Q: What does PBE0-D3(BJ) give for the gas-phase reaction TiCl(OiPr)3 → TiCl(OiPr)2 + OiPr?
A: The d(Ti-O) to the leaving ligand in the reactant is 1.771 Å, the overall Wiberg-Mayer bond order between the leaving ligand and the rest of the complex is 1.05, the k_rel (relaxed force constant) of the bond undergoing dissociation is 384 N/m, the Bader charge of the leaving ligand in the reactant is -0.53 e and the bond snapping energy (electronic, unrelaxed fragments) is 452 kJ mol⁻¹.